When Pd on Al's site in wurtzite AlN (space group P63mc) (charge -2, spin 1/2, about Cs symmetry, nucleus: N with 3 Al at 1.79 to 1.82 Å and 1 Pd at 2.20 Å, 2.2 Å from the atom with the most spin, mean of 2 alike) is calculated with r2SCAN on HSE06 geometries (remark: in a test radical the isotropic part was over 25% off the all-electron value), the isotropic hyperfine parameter A_iso of ¹⁴N is 5.32 MHz and the dipolar hyperfine coupling T of ¹⁴N (A∥ = A_iso + 2T) is 3.10 MHz.